Computed values

## bilayer of WSSe (Se-W-S from the bottom) on MoSe2 midway between AbA BaB and AbA CbC stacking, registry given bottom first, anions in caps, strained to a shared lattice constant a
rev-vdW-DF2 in Quantum ESPRESSO on VASP's geometries results
remark: not checked against measurements; sensitive to the choice of valence shells
relative stacking energy (AbA BaB set to zero): 22.49 meV per unit cell